Q: What does r²SCAN+rVV10 give for polar orthorhombic (Pca21) Hf0.5Zr0.5O2 ((001) film at +3% biaxial strain, one quasi-random Hf16Zr16O64 cell)?
A: The ECN(Hf) is 6.5, the average bond length of Hf is 2.145 angstrom, the ECN(Zr) is 6.5, the average bond length of Zr is 2.159 angstrom, the ECN(O) is 3.3 and the average bond length of O is 2.153 angstrom.

Q: What does r²SCAN+rVV10 give for monoclinic HfO₂, space group P21/c (-3% biaxial strain relative to the polar phase's (101) plane, lowest-energy orientation for this phase) (remark: the monoclinic phase is strongly distorted)?
A: The ECN(Hf) is 6.3, the average bond length of Hf is 2.105 angstrom, the ECN(O) is 3.2 and the average bond length of O is 2.109 angstrom.

Task: estimate the r²SCAN+rVV10 result for anatase TiO2 with 1 Hf for Ti in 8 formula units (stress-free, space group P-42m) (remark: not checked against measurements).
Answer: effective co-ordination number of hafnium 5.9, greatest distance of any Hf atom from its ideal site 0.00 angstrom and greatest distance of any O atom from its ideal site 0.11 angstrom

Task: estimate the r²SCAN+rVV10 result for tetragonal (P42/nmc) Hf₀.₂₅Zr₀.₇₅O₂ with uncompensated O vacancies on 1.56% of the O sites (stress-free, Zr₂₄Hf₈O₆₃ SQS supercell, one configuration).
Answer: ECN(Hf) 6.6, average bond length of Hf 2.141 angstrom, ECN(Zr) 6.6, average bond length of Zr 2.155 angstrom, ECN(O) 3.3 and average bond length of O 2.151 angstrom